Simulation summary

crystal & space group & method & average on-site harmonic force constant for dysprosium [N/m] & average on-site harmonic force constant for zinc [N/m] & average on-site harmonic force constant for phosphorus [N/m] & average on-site harmonic force constant for oxygen [N/m] \\
\hline
DyZnPO & R-3m & r2SCAN meta-GGA & 189 & 104 & 165 & 156 \\